1. Eu3GaO6 [Cmc21]: r²SCAN and HSE06 total (electronic + ionic) dielectric constant 13.7
2. EuCuSeF [P4/nmm]: r²SCAN and HSE06 total (electronic + ionic) dielectric constant 13.0
3. Cs₂CdV₂O₆Cl₂ [Cm]: r²SCAN total (electronic + ionic) dielectric constant 9.7
4. BaCuScS₃ [Cmcm]: r²SCAN total (electronic + ionic) dielectric constant 17.5
5. CdBeSe2 [Pmc21]: r²SCAN total (electronic + ionic) dielectric constant 9.3
6. LaNiTeO₆ [C2]: r²SCAN+U and HSE06 total (electronic + ionic) dielectric constant 15.2
7. KSmGeSe₄ [P2₁]: r²SCAN and r²SCAN+rVV10 total (electronic + ionic) dielectric constant 10.1
8. BaLaAuSeS2 [Cmcm]: r²SCAN and r²SCAN+rVV10 total (electronic + ionic) dielectric constant 16.5
9. CaTiTeO6 [P312]: r²SCAN total (electronic + ionic) dielectric constant 13.7
10. Y3InO6 [R-3]: r²SCAN total (electronic + ionic) dielectric constant 11.6
11. GaAlN₂ [Pmc2₁]: r²SCAN total (electronic + ionic) dielectric constant 9.0
12. Sn₃GeO₈ [Immm]: r²SCAN total (electronic + ionic) dielectric constant 12.5